Task: estimate the r2SCAN+rVV10 result for Sr6Br7Cl5 in Amm2.
Answer: NN Sr–Cl separation 2.83 Å and NN Sr–Br separation 2.97 Å